Simulation summary

orthorhombic Mn3WB8 (space group Fmmm) / optB88-vdW (remark: doubtful: it includes the strain energy of another functional's geometry) / energy of mixing from MnB2 and WB2 in the P6/mmm structure 17.60 meV/atom